compound & space group & functional & result \\
\hline
indium ruthenium tantalum oxide (In$_{2}$RuTaO$_{8}$) & P2/c & r2SCAN & largest atomic moment 1.44 μB; magnetisation 0.00 T; lead of parallel spins over the best other order -40.6 meV per magnetic atom \\
hafnium manganese aluminum carbide (Hf$_{2}$Mn$_{4}$Al$_{3}$C$_{3}$) & Cmcm & r2SCAN & largest atomic moment 2.22 μB; magnetisation 0.00 T; size of the spin polarisation at Fermi level 0.00 %; lead of parallel spins over the best other order -42 meV per magnetic atom \\
tantalum vanadium germanide (TaVGe$_{2}$) & Pnnm & r2SCAN & largest atomic moment 0.86 μB; magnetisation 0.08 T; size of the spin polarisation at Fermi level 13 % \\
copper zirconium oxide (Cu$_{3}$ZrO$_{4}$) & P2$_{1}$/c & r2SCAN & largest atomic moment 0.54 μB; magnetisation 0.00 T; size of the spin polarisation at Fermi level 0.00 %; lead of parallel spins over the best other order -31 meV per magnetic atom \\
Cr$_{6}$PdGa$_{4}$ intermetallic & I4/mmm & r2SCAN & largest atomic moment 2.64 μB; magnetisation 0.00 T; size of the spin polarisation at Fermi level 0.00 % \\
YFeScCrN4 & C2/m & r2SCAN & largest atomic moment 3.28 μB; magnetisation 0.00 T; lead of parallel spins over the best other order -197 meV per magnetic atom \\
calcium lanthanum yttrium oxide (Ca$_{7}$La$_{2}$Y$_{2}$O$_{9}$) & I4/mmm & r2SCAN & largest atomic moment 0.14 μB; magnetisation 0.05 T; size of the spin polarisation at Fermi level 53 %; lead of parallel spins over the best other order 11 meV per magnetic atom \\
MgVSiO$_{4}$ & Imma & r2SCAN+U & largest atomic moment 2.14 μB; magnetisation 0.00 T; lead of parallel spins over the best other order -263 meV per magnetic atom \\
titanium iron antimonide (Ti$_{5}$FeSb$_{6}$) & P$\bar{3}$m1 & r2SCAN & largest atomic moment 2.78 μB; magnetisation 0.00 T; size of the spin polarisation at Fermi level 0.00 % \\
manganese cobalt antimonide (Mn$_{3}$CoSb$_{5}$) & P6$_{3}$/mmc & r2SCAN+rVV10 & largest atomic moment 3.91 μB; magnetisation 0.74 T; size of the spin polarisation at Fermi level 34 %; lead of parallel spins over the best other order 17 meV per magnetic atom \\
cobalt aluminum germanide (Co$_{2}$AlGe) & Fm$\bar{3}$m & r2SCAN & largest atomic moment 0.80 μB; magnetisation 0.34 T; size of the spin polarisation at Fermi level 43 %; lead of parallel spins over the best other order 54 meV per magnetic atom \\
calcium manganese titanium nitride (CaMnTiN$_{3}$) & C2/m & r2SCAN+rVV10 & largest atomic moment 2.88 μB; magnetisation 0.00 T; lead of parallel spins over the best other order -217 meV per magnetic atom \\